Calculated properties

compound; theory; result
P6₃/mcm Hf₅Al₃N(101̄0)/Fm3̄m Ag(110) interface; r²SCAN+rVV10; "work of separation per unit area 2.63 J/m2; shortest film–substrate distance 2.54 angstrom; contact potential difference V_CPD 0.52 eV"
Pmmn Cu₃Sn(001)/P6/mmm NdGa₂(101̄1) interface; r²SCAN+rVV10; "work of separation per unit area 2.08 J/m2; shortest film–substrate distance 2.38 angstrom; contact potential difference V_CPD 0.61 eV"
C2/c BiO2(100) on P63/mmc WSe2(0001); r²SCAN+rVV10; "work of separation per unit area 0.26 J/m2; shortest film–substrate distance 3.42 angstrom; interface dipole 0.04 eV"
F4̄3m AlSb(110)/R3̄c AlF₃(112̄0) interface; r²SCAN+rVV10; "work of separation per unit area 0.78 J/m2; shortest film–substrate distance 1.83 angstrom; interface dipole -1.27 eV"